Computed values

Pbcn ZrO2 (111) slab in vacuum (2 cation layers), hkl relative to a 5.0 Å × 5.6 Å × 5.2 Å cell, unpassivated | HSE06 on r2SCAN+rVV10 geometries (remark: this method missed its lab check; the Pbcn crystal isn't quite a minimum; it may have no barrier to the lower form; only metastable; the k-mesh can miss a band edge) | ionisation energy (from the bulk band edge, mean of both faces) 7.98 eV
a free-standing (001) film of 6 cation layers cut from antipolar orthorhombic (Pbca) HfO2, indexed on a 10.0 × 5.2 × 5.0 Å cell, at +3% biaxial strain, bare | one-shot HSE06 on r2SCAN+rVV10 orbitals and geometries (remark: this method missed its lab check; the k-mesh can miss a band edge) | ionisation energy (from the bulk band edge, mean of both faces) 9.10 eV
freestanding (100)-oriented Hf0.5Zr0.5O2 thin film 6 cation layers thick, cut from the ferroelectric orthorhombic Pca2_1 phase, polarization along c, alternating Hf and Zr planes, 1 O per 26 Å² cell on each surface replaced by 2 F each | r2SCAN+rVV10 (remark: not checked against measurements; the k-mesh can miss a band edge) | ionisation energy (polarization's positive face) 8.09 eV | ionisation energy (polarization's negative face) 8.29 eV | electron affinity (polarization's positive face) 3.57 eV | electron affinity (polarization's negative face) 3.76 eV | calculated band gap (counting any surface states) 4.52 eV